Computed values

Calculations on BaCu2PdO4 in Ama2 with PBEsol (remark: doubtful: the cell and its end members may not have kept one structure) yield an energy of mixing from BaCu3O4 and BaPd3O4 in the Pm-3n structure of -13.15 meV/atom.